| Crystal | Space group | Theory | Result |
|---|---|---|---|
| La2PtAs2 | No. 194 | r2SCAN meta-GGA | mass density 8.13 g/cm³; E_hull (compound itself excluded from the hull) 8 meV/atom; cohesive energy (E_coh) 5.47 eV/atom; density of states at the Fermi level 0.13 per eV per atom |
| Ta2ON2 | No. 29 | r2SCAN meta-GGA | formation enthalpy -1.81 eV/atom |
| Sc4B3Bi | P-1 | r2SCAN meta-GGA | formation enthalpy -0.70 eV/atom |
| LaFeSnO5 | No. 4 | r2SCAN+U+rVV10 | formation enthalpy -2.50 eV/atom |
| Y2Cr2S5 | Pna21 | r2SCAN+rVV10 | computed min. direct gap 0.45 eV |
| Mn3GaB | No. 221 | a learned potential, on a structure that the potential relaxed and DFT didn't | volume after relaxation with a machine-learning interatomic potential instead of DFT 12.72 Å3/atom; energy of formation ΔEf from a machine-learned interatomic potential at the geometry optimized with that potential rather than DFT -0.073 eV/atom; energy relative to competing phases from a machine-learning potential, on a geometry optimized with the potential but not with DFT 205 meV/atom |
| Na4CdO3 | No. 2 | r2SCAN+rVV10 | shear elastic modulus 29 GPa; elastic modulus 74 GPa |
| MoAsO4 | No. 14 | r2SCAN+U | computed min. direct gap 1.69 eV |